First-principles data

Calculations on Cd2Zn3O5 (R3m) with DFT-PBEsol (remark: without LO-TO splitting) yield a top zone-centre optical mode of 557 cm^-1. Calculations on Mg3Zn3S2Te4 (P1) with DFT (LDA) yield an average electron effective mass of 0.14 m_0.